Calculated properties

With B3LYP-D4/C-PCM, we obtain for the intermediate along the H₃O⁺-driven acid-hydrolysis pathway for cleaving the Si-N linkage of SiF₃-N(CH₃)₂ (cluster model for SiCN) in aqueous medium (3 further explicit waters, etchant at 1 mol/L, associative path; at this point: adduct) a Si-N distance (bond to the leaving group) of 1.953 Å, a Si-O distance (new bond) of 1.665 Å and an angle between the new bond and the bond to the leaving group of 89 degrees. With ωB97X-D3(BJ), we obtain for the transition state of the gas-phase protolysis Ni(CH2CHCH2)Cp + CH3C(O)OH → Ni(CH3C(O)O)Cp + CH3CHCH2 (triplet PES) a magnitude of the imaginary frequency of 1313 cm-1, a total Hirshfeld charge on the first reactant's atoms of 0.09 e and a net spin population on the first reactant's atoms of 1.93. With ωB97M-V/SMD//B3LYP-D4, we obtain for the wet-etch step in which aqueous HF₂⁻ breaks the Si-O bond of the SiO₂ cluster model SiF₃-OSi(OH)₃ (associative pathway, 2 additional explicit waters, etchant concentration 1 mol/L) (remark: this method missed its lab check; in ωB97M-V/SMD it lies below a neighboring minimum, so is no barrier from that side) a Gibbs energy of the third transition state relative to the separated reactants (H transfer, 25 °C) of -41.4 kJ/mol. With DFT-r2SCAN, we obtain for a Zn atom (bonded to 5 O; 3.24 Å from the defect) at interstitial H (charge -1; as a hydroxyl; nearest metals Zn at 2.4 Å, Zn at 2.6 Å, Zn at 2.7 Å, Zn at 2.7 Å and Zn at 2.7 Å) in amorphous Ga-Zn-O with Ga:Zn = 1:5 (remark: such values missed their lab check; a learned potential made the glass; metals trap two of the electrons, and in HSE06 such forms are almost never as stable as charge +1; includes a lasting rearrangement of the glass) a quadrupole coupling C_Q of ⁶⁷Zn of -21.4 MHz and a field-gradient asymmetry η of 0.81.